Simulation summary

rev-vdW-DF2 run on BO(a) → B(a) + O(a) dissociation step on the Ni/Si-terminated NiSi(111) facet (remark: not checked against measurements) finished: reaction energy (each species adsorbed separately) = 0.02 eV
rev-vdW-DF2 run on the reaction Al(CH3)2* → Al(CH3)* + CH3* on Al-terminated Al3Ta(110) (remark: this method puts whole depositions too far uphill) finished: reaction energy (each species adsorbed separately) = 0.30 eV
rev-vdW-DF2 run on the reaction CH3C(CH)C(CH)CH3* + O* → CH3C(C)C(CH)CH3* + OH* on Ru(10-11) (remark: not checked against measurements) finished: reaction energy (each species adsorbed separately) = -0.06 eV
rev-vdW-DF2 run on fragmentation of surface-bound Mo(NH₃)(PF₃) into surface-bound Mo(PF₃) and NH₃ on the (001) face of beta-Mo₂N terminated by molybdenum and nitrogen (remark: this method puts whole depositions too far uphill; the program warned about an electronic state) finished: reaction energy (each species adsorbed separately) = -0.01 eV
RPBE//rev-vdW-DF2 run on the reaction SiH3I* → SiH3* + I* on Si-terminated IrSi(011) (axes b < a < c) (remark: not checked against measurements) finished: reaction energy (each species adsorbed separately) = -1.57 eV
optB88-vdW//r²SCAN+rVV10 run on a-SiO₂ (4.1 OH/nm²), reaction O-H* + Ru(PhEt)(Et-chd) → O-Ru(PhEt)(Et-chd·H)* (Ru(PhEt)(Et-chd) = (1-ethyl-1,4-cyclohexadiene)(ethylbenzene)ruthenium) at a full inhibitor layer of (dimethylamino)trimethylsilane (bound by SiMe3(NMe2) + H* → SiC3H9* + C2H7N; 2.8 per nm²), less one molecule per cell,, 1.45 nm² of surface per supercell (remark: not checked against measurements; one patch of a glass that a learned potential made; the slab has a lower form) finished: reaction energy (from the separated reactants to the adsorbed products) = -0.47 eV
rev-vdW-DF2 run on reaction Cu(iPr-amd)* → Cu(CH3CH(CH3)NC(CH3)NC(CH3)CH3)* + H* on Cu(111), iPr-amd: N,N'-diisopropylacetamidinate (remark: this method puts whole depositions too far uphill) finished: reaction energy (each species adsorbed separately) = -0.06 eV
optB88-vdW//r²SCAN+rVV10 run on a-HfO₂ (6.7 OH/nm²), reaction O-[C4H12NSi]* + HfCp2Me2 → O-Hf(C5H5)2Me* + [C4H12NSi]Me (HfCp2Me2 = bis(cyclopentadienyl)dimethylhafnium) at a full inhibitor layer of bis(dimethylamino)dimethylsilane (bound by SiMe2(NMe2)2 + H* → SiC4H12N* + C2H7N; 1.7 per nm²), less one molecule per cell,, 1.19 nm² of surface per supercell (remark: not checked against measurements; one patch of a glass that a learned potential made; other bonds change too) finished: reaction energy (from the separated reactants to the adsorbed products) = -1.21 eV, reaction energy (from the separated reactants to the separated products) = -0.23 eV
rev-vdW-DF2//r²SCAN+rVV10 run on otherwise uncovered Si(001)-2×1 surface, one Ge atom buried just below the reacting site, reaction SiH3* → SiH2* + H* (decomposition of an adsorbed fragment; the group's H moves to a surface Si atom that is three or more bonds from its site, and its Si atom bonds to a surface Si atom that is bonded to its site) at the two atoms of one dimer (Si-SiH3 and Si-H), slab model with a 2.36 nm² lateral cell (remark: not checked against measurements; a bare dimer is flat rather than buckled in some state) finished: reaction energy (to the product, at the best site found) = -0.83 eV
optB88-vdW//rev-vdW-DF2 run on NH* + * → H* + N* on Si-terminated tetragonal MoSi₂(112), with * a surface site (remark: not checked against measurements; the surface itself rearranges) finished: reaction energy (each species adsorbed separately) = -0.09 eV
RPBE//rev-vdW-DF2 run on reaction NH* + O* → OH* + N* on Al-terminated Al₃Ti(110) (remark: not checked against measurements) finished: reaction energy (each species adsorbed separately) = 0.99 eV
r²SCAN+rVV10//rev-vdW-DF2 run on formation of cyclo[CH₂CH₂CH₂CHCH]* and H* from cyclo[CH₂CH₂CH₂CH₂CH]* on the RhAl(110) facet with Al/Rh termination (remark: not checked against measurements) finished: reaction energy (each species adsorbed separately) = -0.78 eV